Computed values

| Formula | System | Functional | Remark | Result |
|---|---|---|---|---|
| OH-covered am-InGaZnO4 in a rearranged geometry, with 3.4 × 10¹⁴ OH/cm² replaced by F | in-plane supercell area: 1.16 nm2 | r2SCAN+rVV10 | one patch of a glass that a learned potential made | mean Bader charge before modification of surface Ga bonded to 1 F of the added atoms 1.96 e; mean QTAIM (Bader) atomic charge of surface Ga in the modified surface, 1 added F attached 1.99 e; average backbond length to O before the modification for surface Ga bound to 1 of the added F (intact backbonds only) 1.843 angstrom; mean interatomic distance along intact Ga–O back bonds in the modified surface, for surface Ga binding 1 added F 1.838 angstrom |
| initially bare bixbyite In2O3(111), after replacing 3.4 O per nm² by 2 Br each | 1.78 nm² cell | r2SCAN+rVV10 | a rebuilt layer, which a real surface needn't reach | mean Bader charge before the modification, lifted surface In bonded to 3 Br of the added atoms 1.91 e; mean Bader charge on the modified surface, lifted In bonded to 3 added Br 1.55 e |
| fluorinated rutile-type SnO2(110) bearing 4.7 terminal and 4.7 bridging F per nm², following O-to-F exchange of 2.3 O/nm² (2 F per O) | in-plane supercell area: 1.29 nm2 | r2SCAN+rVV10 | a rebuilt layer, which a real surface needn't reach; sensitive to the slab's thickness | mean Bader charge before the modification, lifted surface Sn bonded to 3 F of the added atoms 2.68 e; mean Bader charge on the modified surface, lifted Sn bonded to 3 added F 2.78 e; mean length of the intact back bonds to F before the modification (lifted surface Sn bonded to 3 F of the added atoms) 2.080 Å; mean length of the intact back bonds to F after the modification (lifted surface Sn bonded to 3 F of the added atoms) 2.211 Å |
| H/Al(100) with 6.3 H atoms nm⁻² adsorbed on the originally clean surface | in-plane supercell area: 1.27 nm2 | r2SCAN+rVV10 | - | mean Bader charge before modification of surface Al bonded to 1 H of the added atoms 0.00 e; mean QTAIM (Bader) atomic charge of surface Al in the modified surface, 1 added H attached 0.51 e; ⟨d(Al–Al)⟩ of the intact back bonds before modification for surface Al bonded to 1 of the added H atoms 2.839 angstrom; mean Al–Al back-bond length after modification, intact back bonds of surface Al bonded to 1 added H 2.831 angstrom |
| initially clean, siloxane-terminated α-quartz SiO2(0001) surface after adsorption of 2.8 HBr molecules per nm² | in-plane supercell area: 1.44 nm2 | r2SCAN+rVV10 | a rebuilt layer, which a real surface needn't reach | mean Bader charge before the modification, lifted surface Si bonded to 1 Br of the added atoms 3.35 e; mean Bader charge on the modified surface, lifted Si bonded to 1 added Br 3.25 e; mean interatomic distance r(Si–O) in the unmodified structure for back bonds that remain intact when surface Si binds 1 added Br and is lifted 1.607 angstrom; final mean length of the Si–O back bonds that survive modification, for surface Si lifted and bonded to 1 added Br 1.613 angstrom |
| Br/Pt(111) with 11.2 Br atoms nm⁻² adsorbed on the originally clean surface | in-plane supercell area: 0.80 nm2 | r2SCAN+rVV10 | a rebuilt layer, which a real surface needn't reach; r2SCAN+rVV10's magnetism here may be an artefact | mean Bader charge before the modification, lifted surface Pt bonded to 5 Br of the added atoms -0.06 e; mean Bader charge on the modified surface, lifted Pt bonded to 5 added Br 0.53 e |
| restructured clean m-HfO2(001) after adsorption of 8.5 HBr molecules per nm² | in-plane supercell area: 1.05 nm2 | r2SCAN+rVV10 | a rebuilt layer, which a real surface needn't reach | mean Bader charge before the modification, lifted surface Hf bonded to 5 Br of the added atoms 2.65 e; mean Bader charge on the modified surface, lifted Hf bonded to 5 added Br 2.37 e; mean interatomic distance r(Hf–O) in the unmodified structure for back bonds that remain intact when surface Hf binds 5 added Br and is lifted 1.927 angstrom; final mean length of the Hf–O back bonds that survive modification, for surface Hf lifted and bonded to 5 added Br 2.141 angstrom |
| initially clean MgO(100) with 11.4 adsorbed HCl molecules per nm² | in-plane supercell area: 1.41 nm2 | r2SCAN+rVV10 | a rebuilt layer, which a real surface needn't reach | mean Bader charge before modification of surface O bonded to 1 H of the added atoms -1.74 e; mean QTAIM (Bader) atomic charge of surface O in the modified surface, 1 added H attached -1.50 e; average backbond length to Mg before the modification for surface O bound to 1 of the added H (intact backbonds only) 2.104 angstrom; mean interatomic distance along intact O–Mg back bonds in the modified surface, for surface O binding 1 added H 2.097 angstrom |
| slab of Si0.5Ge0.5(100)-(2×1) with each dimer atom's dangling bond saturated by one Cl and a further 1.6 O atoms adsorbed per nm² | in-plane supercell area: 1.23 nm2 | r2SCAN+rVV10 | a rebuilt layer, which a real surface needn't reach; one random arrangement of the alloy | mean Bader charge before modification of surface Si bonded to 1 O of the added atoms 0.11 e; mean QTAIM (Bader) atomic charge of surface Si in the modified surface, 1 added O attached 1.03 e; average intact back-bond distance to Ge and Si prior to modification, for surface Si subsequently coordinated by 1 added O 2.386 angstrom; mean bond length of the unbroken Si–Ge and Si–Si backbonds after surface modification (surface Si bound to 1 of the added O atoms) 2.374 angstrom |
| initially clean NiSi(010) (Pnma setting, b the shortest axis) after adsorption of 10.6 Br/nm² | in-plane supercell area: 1.13 nm2 | r2SCAN+rVV10 | a rebuilt layer, which a real surface needn't reach; the starting surface has a lower form | mean Bader charge before modification of surface Si bonded to 1 Br of the added atoms 0.29 e; mean QTAIM (Bader) atomic charge of surface Si in the modified surface, 1 added Br attached 0.91 e; average intact back-bond distance to Ni and Si prior to modification, for surface Si subsequently coordinated by 1 added Br 2.372 angstrom; mean bond length of the unbroken Si–Ni and Si–Si backbonds after surface modification (surface Si bound to 1 of the added Br atoms) 2.298 angstrom |
| (010)-oriented β-Ga2O3 with a hydroxylated surface (5.8 terminal and 5.8 bridging OH/nm² before exchange) on which chlorine has displaced 8.7 OH/nm² | in-plane supercell area: 1.37 nm2 | r2SCAN+rVV10 | a rebuilt layer, which a real surface needn't reach | mean Bader charge before modification of surface Ga bonded to 1 Cl of the added atoms 1.97 e; mean QTAIM (Bader) atomic charge of surface Ga in the modified surface, 1 added Cl attached 1.92 e; average backbond length to O before the modification for surface Ga bound to 1 of the added Cl (intact backbonds only) 1.900 angstrom; mean interatomic distance along intact Ga–O back bonds in the modified surface, for surface Ga binding 1 added Cl 1.905 angstrom |
| partially I-substituted Si(111):H (one H per top Si atom, 0.9 H nm⁻² exchanged for I) | in-plane supercell area: 1.15 nm2 | r2SCAN+rVV10 | - | mean Bader charge before modification of surface Si bonded to 1 I of the added atoms 0.67 e; mean QTAIM (Bader) atomic charge of surface Si in the modified surface, 1 added I attached 0.29 e; ⟨d(Si–Si)⟩ of the intact back bonds before modification for surface Si bonded to 1 of the added I atoms 2.346 angstrom; mean Si–Si back-bond length after modification, intact back bonds of surface Si bonded to 1 added I 2.344 angstrom |
| HF-adsorbed fluorinated rutile TiO2(110) (rearranged, terminal + bridging F, 7.0 HF/nm²) | in-plane supercell area: 1.15 nm2 | r2SCAN+rVV10 | a rebuilt layer, which a real surface needn't reach; sensitive to the slab's thickness | mean Bader charge before the modification, lifted surface Ti bonded to 2 F of the added atoms 2.41 e; mean Bader charge on the modified surface, lifted Ti bonded to 2 added F 2.48 e; mean interatomic distance r(Ti–O) in the unmodified structure for back bonds that remain intact when surface Ti binds 2 added F and is lifted 1.865 angstrom; final mean length of the Ti–O back bonds that survive modification, for surface Ti lifted and bonded to 2 added F 2.087 angstrom |
| 5.8 HF/nm² adsorbed on fluorinated α-Al2O3(0001) with an initial bridging-F coverage of 15.3 nm⁻² | in-plane supercell area: 1.37 nm2 | r2SCAN+rVV10 | a rebuilt layer, which a real surface needn't reach | mean Bader charge before modification of surface O bonded to 1 H of the added atoms -1.72 e; mean QTAIM (Bader) atomic charge of surface O in the modified surface, 1 added H attached -1.53 e; average backbond length to Al before the modification for surface O bound to 1 of the added H (intact backbonds only) 1.920 angstrom; mean interatomic distance along intact O–Al back bonds in the modified surface, for surface O binding 1 added H 1.893 angstrom |
| originally adsorbate-free (111) facet of bixbyite Y2O3 after an uptake of 6.2 HF per nm² | in-plane supercell area: 1.94 nm2 | r2SCAN+rVV10 | a rebuilt layer, which a real surface needn't reach | mean Bader charge before modification of surface O bonded to 1 H of the added atoms -1.46 e; mean QTAIM (Bader) atomic charge of surface O in the modified surface, 1 added H attached -1.36 e; average backbond length to Y before the modification for surface O bound to 1 of the added H (intact backbonds only) 2.204 angstrom; mean interatomic distance along intact O–Y back bonds in the modified surface, for surface O binding 1 added H 2.452 angstrom |
| GaN(0001) (initially 0.75 ML NH2 + 0.25 ML NH3 filling the Ga top sites) with 5.7 F atoms per nm² in place of NH2 | in-plane supercell area: 1.05 nm2 | r2SCAN+rVV10 | the polar slab has an unscreened field | mean Bader charge before modification of surface Ga bonded to 1 F of the added atoms 1.68 e; mean QTAIM (Bader) atomic charge of surface Ga in the modified surface, 1 added F attached 1.77 e; average backbond length to N before the modification for surface Ga bound to 1 of the added F (intact backbonds only) 1.949 angstrom; mean interatomic distance along intact Ga–N back bonds in the modified surface, for surface Ga binding 1 added F 1.933 angstrom |
| AlN(10-10), with one NH2 on each top Al and one H on each top N, after replacing 6.5 NH2 per nm² by F | in-plane supercell area: 0.93 nm2 | r2SCAN+rVV10 | - | mean Bader charge before modification of surface Al bonded to 1 F of the added atoms 2.51 e; mean QTAIM (Bader) atomic charge of surface Al in the modified surface, 1 added F attached 2.53 e; average backbond length to N before the modification for surface Al bound to 1 of the added F (intact backbonds only) 1.898 angstrom; mean interatomic distance along intact Al–N back bonds in the modified surface, for surface Al binding 1 added F 1.889 angstrom |
| initially bare NiAl(110), after adsorbing 13.0 Cl per nm² | 0.92 nm² cell | r2SCAN+rVV10 | a rebuilt layer, which a real surface needn't reach | mean Bader charge before the modification, lifted surface Al bonded to 4 Cl of the added atoms 1.51 e; mean Bader charge on the modified surface, lifted Al bonded to 4 added Cl 2.46 e |
| initially bare Cu(110), after adsorbing 5.6 F per nm² | 0.72 nm² cell | r2SCAN+rVV10 | - | mean Bader charge before modification of surface Cu bonded to 1 F of the added atoms 0.00 e; mean QTAIM (Bader) atomic charge of surface Cu in the modified surface, 1 added F attached 0.31 e; ⟨d(Cu–Cu)⟩ of the intact back bonds before modification for surface Cu bonded to 1 of the added F atoms 2.474 angstrom; mean Cu–Cu back-bond length after modification, intact back bonds of surface Cu bonded to 1 added F 2.509 angstrom |
| Cl-covered GaAs(110) at a coverage of 1.5 Cl atoms/nm², starting from the clean surface | in-plane supercell area: 1.35 nm2 | r2SCAN+rVV10 | - | mean Bader charge before modification of surface Ga bonded to 1 Cl of the added atoms 0.68 e; mean QTAIM (Bader) atomic charge of surface Ga in the modified surface, 1 added Cl attached 0.98 e; average backbond length to As before the modification for surface Ga bound to 1 of the added Cl (intact backbonds only) 2.416 angstrom; mean interatomic distance along intact Ga–As back bonds in the modified surface, for surface Ga binding 1 added Cl 2.478 angstrom |
| Cl-substituted, initially bare wurtzite ZnO(10-10) (6.0 O nm⁻² removed, 2 Cl added per O removed) | in-plane supercell area: 1.34 nm2 | r2SCAN+rVV10 | - | mean Bader charge before the modification, lifted surface Zn bonded to 3 Cl of the added atoms 1.24 e; mean Bader charge on the modified surface, lifted Zn bonded to 3 added Cl 1.22 e |
| initially bare Ru(0001), after adsorbing 11.9 S per nm² | 0.76 nm² cell | r2SCAN+rVV10 | a rebuilt layer, which a real surface needn't reach | mean Bader charge before modification of surface Ru bonded to 1 S of the added atoms -0.01 e; mean QTAIM (Bader) atomic charge of surface Ru in the modified surface, 1 added S attached 0.15 e; ⟨d(Ru–Ru)⟩ of the intact back bonds before modification for surface Ru bonded to 1 of the added S atoms 2.659 angstrom; mean Ru–Ru back-bond length after modification, intact back bonds of surface Ru bonded to 1 added S 2.692 angstrom |
| N/Ir(111) with 15.7 N atoms nm⁻² adsorbed on the originally clean surface | in-plane supercell area: 0.76 nm2 | r2SCAN+rVV10 | a rebuilt layer, which a real surface needn't reach | mean Bader charge before modification of surface Ir bonded to 3 N of the added atoms -0.07 e; mean QTAIM (Bader) atomic charge of surface Ir in the modified surface, 3 added N attached 0.72 e; ⟨d(Ir–Ir)⟩ of the intact back bonds before modification for surface Ir bonded to 3 of the added N atoms 2.708 angstrom; mean Ir–Ir back-bond length after modification, intact back bonds of surface Ir bonded to 3 added N 2.801 angstrom |
| F-covered InP(110) at a coverage of 2.7 F atoms/nm², starting from the clean surface | in-plane supercell area: 1.47 nm2 | r2SCAN+rVV10 | a rebuilt layer, which a real surface needn't reach | mean Bader charge before modification of surface P bonded to 2 F of the added atoms -0.82 e; mean QTAIM (Bader) atomic charge of surface P in the modified surface, 2 added F attached 1.49 e |